First-principles data

Task: estimate the r2SCAN meta-GGA result for tetragonal rubidium mercury fluoride Rb₂HgF₄ (space group I4/mmm, No. 139).
Answer: net spin moment 0.0 μB per atom

Q: What does r2SCAN+rVV10 give for tetragonal SrGeAs₂ (space group I4̄2d, No. 122)?
A: The net spin moment is 0.0 μB per atom.

Task: estimate the r2SCAN+rVV10 result for 1:2 ordered perovskite barium magnesium tantalum oxide.
Answer: net spin moment 0.0 μB per atom

Task: estimate the r2SCAN meta-GGA result for Zr3InN (space group Pm-3m).
Answer: net spin moment 0.0 μB per atom